Computed values

We ran r2SCAN+rVV10 on a surface Cu atom (bonded to 8 Cu, and to O of the adsorbate; 0.1 Å above the adsorbate-free surface's top heavy atom; one of 2 alike) beside intact adsorbed acetylacetone (enol) on adsorbate-free Cu(100) (adsorbate coverage of 0.99 per nm²) and found that its d_min(Cu–Cu) is 2.48 Å, its maximum Cu–Cu bond length is 2.67 Å and its Cu–O bond length to the adsorbate is 2.10 Å.